DFT results

monoclinic Co2BiAsS2 (P21); HSE06; average Co-site bond length (6 nearest neighbors): 2.399 Å